| crystal | space group | theory | result |
|---|---|---|---|
| Sc4Ni2InGe4 | C2/m | DFT (r2SCAN) | average Bader volume of Sc 11.6 Å3; average Bader volume of Ni 14.5 Å3; average Bader volume of In 25.6 Å3; average Bader volume of Ge 22.3 Å3 |
| TaV6Ru5 | Immm | DFT (r2SCAN) | calculated E_gap with SO coupling 0.00 eV |
| Hf2Rh2Ag | P4/mbm | DFT (r2SCAN) | first-neighbor distance r(Hf–Rh) 2.67 angstrom; first-neighbor distance r(Rh–Ag) 2.92 angstrom |
| Nb2Ru5Ir | Pbam | DFT (r2SCAN) | Nb 4d contribution to N(EF) in states per eV per Nb atom 0.57; Ru 4d contribution to N(EF) in states per eV per Ru atom 1.04; Ir 5d contribution to N(EF) in states per eV per Ir atom 0.65 |
| Sc2MoFe3 | P6_3/mmc | DFT (r2SCAN) | calculated bandgap 0.00 eV |
| Cs2LiScBi2 | Ibam | r2SCAN+rVV10 | hull distance 0.0 meV/atom; cohesion energy 2.83 eV per atom; crystallographic density Dx 5.33 g cm⁻³; ΔEf with SOC -0.732 eV per atom |
| Mg6Pd5Sn | Immm | DFT (r2SCAN) | free-carrier plasma frequency 6.14 eV; Fermi velocity vF (rms) 8.61 ×10⁵ m/s; product of resistivity and mean free path 11.6 ×10⁻¹⁶ Ω m²; minimum plasma energy ħω_p 5.61 eV; largest principal plasma frequency 6.54 eV; figure of merit ρλ along the optimal transport axis 10.5 ×10⁻¹⁶ Ω m² |
| C8H8Cl2O6 | P2_1/c | r2SCAN+rVV10 | average C Bader charge 0.47 e; average H Bader charge 0.52 e; average O Bader charge -1.24 e; average Cl Bader charge -0.21 e |
| C14H10ClN3S2 | P2_1 | r2SCAN+rVV10 | Pugh's ductility index (B/G) 2.54; longitudinal sound velocity 3.71 km/s; shear wave velocity 1.88 km/s; average sound velocity 2.11 km/s; TD 282 K; minimum lattice thermal conductivity 0.83 W/mK |
| Sc5Zn24 | I-43m | DFT (r2SCAN) | bare conduction-electron plasma energy Ep 3.04 eV; lowest plasmon frequency 12.97 eV; plasmonic figure of merit −ε′/ε″ at 633 nm 0.19; αs (opaque sample) 35 %; daylight transmission at 10 nm thickness 18 %; mean ε2 over 800–2500 nm (interband only, no Drude term) 55 |
| LaCo2As2 | I4/mmm | DFT (r2SCAN) | interband ε2 at 3 eV 9.9; interband ε2 at 5 eV 12 |
| C6HN2OS4 | Fdd2 | r2SCAN+rVV10 | C 2p contribution to N(EF) in states per eV per C atom 0.19; H 1s contribution to N(EF) in states per eV per H atom 0.002; O 2p contribution to N(EF) in states per eV per O atom 0.27; N 2p contribution to N(EF) in states per eV per N atom 0.46; S 3p contribution to N(EF) in states per eV per S atom 0.41 |